{"compound": "transition state for diffusion of B into the N-terminated ε-TaN(10-11) surface", "system": "1.2 B/nm², most stable subsurface site at depth ≤ 2.15 Å ↔ most stable site at depth 2.15–4.3 Å", "method": "rev-vdW-DF2", "remark": "the saddle leads to a state with a displaced host atom", "largest displacement of a host atom [Å]": 1.11, "strain energy of the host lattice [eV]": 3.02}
{"compound": "subsurface S_i beneath Ni/Si-terminated NiSi(010)", "system": "axes b < a < c, 1.7 S atoms/nm², most stable site 2.15 to 4.3 Å deep", "method": "rev-vdW-DF2", "remark": "metastable, as a structure with a displaced host atom lies over 1 eV lower", "largest displacement of a host atom [Å]": 1.18, "strain energy of the host lattice [eV]": 3.55}
{"compound": "the transition state for diffusion of S into the Si-terminated NbSi2(10-12) surface", "system": "1.0 S atoms/nm², between its most stable site on the surface and that up to 2.15 Å deep", "method": "rev-vdW-DF2", "remark": "the saddle leads to a state with a displaced host atom", "largest displacement of a host atom [Å]": 1.37, "strain energy of the host lattice [eV]": 4.55}
{"compound": "the transition state for diffusion of C into the Al-terminated θ-CuAl2(001) surface", "system": "1.4 C atoms/nm², between its most stable site up to 2.15 Å deep and that 2.15 to 5 Å deep", "method": "rev-vdW-DF2", "largest displacement of a host atom [Å]": 0.56, "strain energy of the host lattice [eV]": 0.79}
{"compound": "atomic B on the stepped Ir(211) surface", "system": "1.4 B atoms/nm², most stable site", "method": "rev-vdW-DF2", "largest displacement of a host atom [Å]": 0.06, "strain energy of the host lattice [eV]": 0.13}
{"compound": "chlorine atom adsorbed on the Si termination of Mo3Si(110)", "system": "1.5 chlorine atoms per square nanometre, energetically most favourable site", "method": "rev-vdW-DF2", "largest displacement of a host atom [Å]": 0.09, "strain energy of the host lattice [eV]": 0.09}
{"compound": "atomic H on the Si-terminated PtSi(011) surface", "system": "axes b < a < c, the most weakly bound atom of an adsorbed layer of 10.1 H atoms/nm² (8 per cell), with the others left on the surface, most stable site", "method": "rev-vdW-DF2", "remark": "metastable, as a structure with two adatoms bonded lies lower", "largest displacement of a host atom (in the cell, from all its H atoms together) [Å]": 0.16, "strain energy of the host lattice (in the cell, from all its H atoms together) [eV]": 0.39}
{"compound": "subsurface interstitial H under the Mo(100) surface", "system": "the most weakly bound atom of an adsorbed layer of 10.1 H atoms/nm² (8 per cell), with the others left on the surface, most stable site 2.15 to 4.3 Å deep", "method": "rev-vdW-DF2", "largest displacement of a host atom (in the cell, from all its H atoms together) [Å]": 0.38, "strain energy of the host lattice (in the cell, from all its H atoms together) [eV]": 0.70}
{"compound": "P adsorbed on Si/Ti-terminated Ti5Si3(0001)", "system": "2.1 phosphorus atoms per square nanometre, energetically most favourable site", "method": "rev-vdW-DF2", "largest displacement of a host atom [Å]": 0.30, "strain energy of the host lattice [eV]": 0.25}
{"compound": "subsurface interstitial F under the Al-terminated RuAl(100) surface", "system": "the most weakly bound atom of an adsorbed layer of 5.6 F atoms/nm² (4 per cell), with the others left on the surface, most stable site up to 2.15 Å deep", "method": "rev-vdW-DF2", "remark": "metastable, as a structure with another adatom moved lies lower", "largest displacement of a host atom (in the cell, from all its F atoms together) [Å]": 0.64, "strain energy of the host lattice (in the cell, from all its F atoms together) [eV]": 2.32}
{"compound": "the transition state for diffusion of F into the Al-terminated NiAl(100) surface", "system": "1.5 F atoms/nm², between its most stable site up to 2.15 Å deep and that 2.15 to 4.3 Å deep", "method": "rev-vdW-DF2", "largest displacement of a host atom [Å]": 0.52, "strain energy of the host lattice [eV]": 1.81}
{"compound": "the transition state for diffusion of N into the Si-terminated C49-TiSi2(021) surface", "system": "axes a < c < b, the most weakly bound atom of an adsorbed layer of 4.9 N atoms/nm² (4 per cell), with the others left on the surface, between its most stable site on the surface and that up to 2.37 Å deep", "method": "rev-vdW-DF2", "remark": "the real surface would probably be partly covered by its own adatoms", "largest displacement of a host atom (in the cell, from all its N atoms together) [Å]": 0.73, "strain energy of the host lattice (in the cell, from all its N atoms together) [eV]": 1.74}
{"compound": "transition state of nitrogen in-diffusion at the Al–Rh-terminated RhAl(110) surface", "system": "the weakest-bound atom of a 5.3 N atoms/nm² adlayer (4 per cell), others kept on the surface, between its most stable site within 2.15 Å below the surface and that 2.15–4.3 Å deep", "method": "rev-vdW-DF2", "largest displacement of a host atom (in the cell, from all its N atoms together) [Å]": 0.39, "strain energy of the host lattice (in the cell, from all its N atoms together) [eV]": 2.09}
{"compound": "H/Rh(100)", "system": "least strongly bound atom of the H adlayer (15.5 nm⁻², 9 per cell), lowest-energy site, other adatoms remaining on the surface", "method": "rev-vdW-DF2", "largest displacement of a host atom (in the cell, from all its H atoms together) [Å]": 0.10, "strain energy of the host lattice (in the cell, from all its H atoms together) [eV]": 0.11}
{"compound": "subsurface oxygen occupying an interstitial position in Pt(111)", "system": "weakest-bound O at 4.2 atoms/nm² (2/cell), most stable site at 2.15–4.3 Å depth, others still adsorbed", "method": "rev-vdW-DF2", "largest displacement of a host atom (in the cell, from all its O atoms together) [Å]": 0.55, "strain energy of the host lattice (in the cell, from all its O atoms together) [eV]": 1.99}
{"compound": "atomic phosphorus incorporated interstitially just below the Al-terminated (110) facet of Al3Ti", "system": "1.4 P atoms/nm², lowest-energy site 2.15–5 Å below the surface", "method": "rev-vdW-DF2", "remark": "metastable, as a structure with a displaced host atom lies over 1 eV lower", "largest displacement of a host atom [Å]": 1.12, "strain energy of the host lattice [eV]": 2.72}
{"compound": "H/Cu(100)", "system": "least strongly bound atom of the H adlayer (15.4 nm⁻², 9 per cell), lowest-energy site, other adatoms remaining on the surface", "method": "rev-vdW-DF2", "largest displacement of a host atom (in the cell, from all its H atoms together) [Å]": 0.21, "strain energy of the host lattice (in the cell, from all its H atoms together) [eV]": 0.55}
{"compound": "F adsorbed on Al/Ir-terminated IrAl(110)", "system": "least strongly bound atom of the F adlayer (5.9 nm⁻², 3 per cell), lowest-energy site, other adatoms remaining on the surface", "method": "rev-vdW-DF2", "largest displacement of a host atom (in the cell, from all its F atoms together) [Å]": 0.62, "strain energy of the host lattice (in the cell, from all its F atoms together) [eV]": 1.10}
{"compound": "atomic N on the Si-terminated tetragonal WSi2(112) surface", "system": "the most weakly bound atom of an adsorbed layer of 9.7 N atoms/nm² (8 per cell), with the others left on the surface, most stable site", "method": "rev-vdW-DF2", "remark": "the layer reconstructs the surface, and other reconstructions may be lower; metastable, as a structure with one of the layer's atoms under the surface lies lower", "largest displacement of a host atom (in the cell, from all its N atoms together) [Å]": 1.78, "strain energy of the host lattice (in the cell, from all its N atoms together) [eV]": 6.04}
{"compound": "the transition state for diffusion of N into the Al-terminated Al3Ta(110) surface", "system": "1.4 N atoms/nm², between its most stable site up to 2.15 Å deep and that 2.15 to 5 Å deep", "method": "rev-vdW-DF2", "largest displacement of a host atom [Å]": 0.35, "strain energy of the host lattice [eV]": 1.04}
{"compound": "transition state for diffusion of C into the Al-terminated γ-TiAl(110) surface", "system": "indices of the four-atom cell, 1.5 C atoms/nm², between its most stable site up to 2.15 Å deep and that 2.15 to 5 Å deep", "method": "rev-vdW-DF2", "remark": "a whole plane shifted sideways, so it may depend on the slab's size", "largest displacement of a host atom [Å]": 0.60, "strain energy of the host lattice [eV]": 1.65}